DFT results

| crystal | space group | case | method | remark | result |
|---|---|---|---|---|---|
| PdAl | P213 | antisite disorder, long-range order parameter 0.00, where 1 is ordered and 0 random | r²SCAN on PBEsol geometries | the lattice partly rebuilt itself on relaxing; a cell changed shape, which a film might not allow | N(EF) 0.28 states/(eV atom); per-atom energy increase over the pristine crystal 0.241 eV/atom |
| PtSi | Pnma | randomly placed interstitial O atoms, 12.0 per 100 lattice sites | PBEsol | the perfect host distorts too; the lattice partly rebuilt itself on relaxing; a cell changed shape, which a film might not allow; not fully relaxed | N(EF) 0.25 states/(eV atom) |
| Al (aluminium) | Fm-3m | phosphorus atoms randomly occupying aluminum lattice sites, defect-to-lattice-site ratio 5.8:100 | r²SCAN on PBEsol geometries | - | N(EF) 0.36 states/(eV atom) |
| Mo3Al | Pm-3n | freestanding [100]-oriented nanowire, 0.48 nm in diameter,, 6 atoms per unit cell, composition Al2Mo4 | PBEsol on rescaled r²SCAN geometries | - | N(EF) 0.672 states/(eV atom) |
| Mo2N | I41/amd | randomly placed Mo vacancies, 6.2 per 100 lattice sites, or 9% of the Mo sites | r²SCAN on PBEsol geometries | the perfect host distorts too; even the perfect host changes shape in PBEsol, so it may not keep this structure | N(EF) 0.45 states/(eV atom) |
| PtAl | P213 | free-standing 0.98 nm thick (100) film, 8 atomic layers, both faces Al/Pt-terminated and cut 0.92 Å above the next Al/Pt layer | PBEsol on rescaled r²SCAN geometries | - | N(EF) 0.328 states/(eV atom) |
| Ta | Im-3m | free-standing 0.47 nm thick (110) film, 2 atomic layers | PBEsol on rescaled r²SCAN geometries | - | N(EF) 1.66 states/(eV atom) |
| Rh (elemental rhodium) | Fm-3m | B atoms randomly occupying interstitial sites, defect-to-lattice-site ratio 2.9:100 | r²SCAN on PBEsol geometries | - | N(EF) 1.2 states/(eV atom) |
| W (wolfram) | Im-3m | freestanding 0.73 nm thick membrane with (111) surface orientation, made, 8 ML thick | PBEsol + non-self-consistent spin-orbit coupling on rescaled r²SCAN geometries | functionals differ widely on its moments | N(EF) 1.43 states/(eV atom) |
| Co (cobalt metal) | Fm-3m | freestanding [100]-oriented nanowire, 0.59 nm in diameter,, 9 atoms in one repeat length | r²SCAN on rescaled PBEsol geometries | another spin state competes | N(EF) 1.02 states/(eV atom) |
| Cu (copper) | Fm-3m | freestanding 1.14 nm thick membrane with (110) surface orientation, made, 9 ML thick | r2SCAN | - | N(EF) 0.267 states/(eV atom) |
| CoSi2 (cobalt disilicide) | Fm-3m | freestanding 0.38 nm thick membrane with (110) surface orientation, made, 2 ML thick | PBEsol on rescaled r²SCAN geometries | - | N(EF) 0.570 states/(eV atom) |
| VSi2 (vanadium disilicide) | P6_222 | site-exchange disorder, degree of long-range order η = 0.76, 1 for perfect order, 0 for a random alloy | r²SCAN on PBEsol geometries | - | N(EF) 0.46 states/(eV atom); per-atom energy increase over the pristine crystal 0.222 eV/atom |
| Mo (molybdenum) | Im-3m | freestanding 1.1 nm thick membrane with (100) surface orientation, made, 7 atomic planes, ordered array of 10.1 Cl adatoms per nm² on the upper surface | PBEsol on rescaled r²SCAN geometries | - | DOS(EF) normalised by the number of atoms in the conductor 0.905 states/(eV atom) |
| Ru (elemental ruthenium) | P6_3/mmc | silicon atoms randomly occupying ruthenium lattice sites, defect-to-lattice-site ratio 3.1:100 | r²SCAN on PBEsol geometries | - | N(EF) 0.76 states/(eV atom) |
| Co65Al35 in the amorphous state | - | melt-quenched, begun with parallel moments | r²SCAN on PBEsol geometries | one sample is partly crystalline; this functional tends to overestimate metals' moments; a learned potential made the glass | DOS at the Fermi level 0.68 states/(eV atom) |
| Al2Ti | Cmmm | aluminum atoms randomly occupying titanium lattice sites, Ti-site fraction 19%, overall site fraction 6.2/100 | r²SCAN on PBEsol geometries | - | N(EF) 0.46 states/(eV atom) |
| Pt | Fm-3m | free-standing 4.07 nm thick (111) film, 18 atomic layers | r²SCAN on rescaled PBEsol geometries | - | N(EF) 2.01 states/(eV atom) |
| amorphous Co35Al65 | - | melt-quenched | LDA on PBEsol geometries | a learned potential made the glass | DOS at the Fermi level 0.50 states/(eV atom) |
| IrAl | Pm-3m | freestanding 2.33 nm thick membrane with (110) surface orientation, made, 11 ML thick | r2SCAN | - | N(EF) 0.216 states/(eV atom) |
| Al3Sc (scandium trialuminide) | Pm-3m | freestanding [110]-oriented nanowire, 0.95 nm in diameter,, 24 atoms per unit cell, composition Al18Sc6 | RPBE on rescaled r²SCAN geometries | - | N(EF) 0.520 states/(eV atom) |
| Al3Nb (niobium trialuminide) | I4/mmm | Al lattice sites left vacant at random, 6.2 point defects per 100 sites of the D0₂₂ lattice, corresponding to 8% of the aluminum sites | LDA on PBEsol geometries | - | N(EF) 0.50 states/(eV atom) |
| WC (tungsten monocarbide) | P-6m2 | freestanding 0.51 nm thick membrane with (10-10) surface orientation, made, 4 atomic planes, top and bottom surfaces differ, upper one terminated by C | PBEsol + non-self-consistent spin-orbit coupling on rescaled r²SCAN geometries | functionals differ widely on its moments; run without spin, though it may be magnetic | N(EF) 0.887 states/(eV atom) |
| Cr3Si (trichromium silicide) | Pm-3n | Si lattice sites left vacant at random, Si-site fraction 25%, overall site fraction 6.2/100 | r²SCAN on PBEsol geometries | - | N(EF) 0.61 states/(eV atom) |